Calculated properties

At the r²SCAN level, an Y3AgO6(001) slab (No. 2) (top layer half a plane of Ag, then O) shows a γ_surf of 1.31 J/m^2.
At the r²SCAN level, a PbPt2O4(001) slab (No. 2) (top layer half a plane of Pt, then Pb) shows a γ_surf of 1.27 J/m^2.
At the r²SCAN level, the (001) surface of Zr21S8 (I4/m) (ending in Zr21S8 over Zr21S8) shows a γ_surf of 1.66 J/m^2.
At the r²SCAN level, a Ba3Lu2O6(101) slab (No. 139) (top layer LuO, then O) shows a γ_surf of 0.75 J/m^2.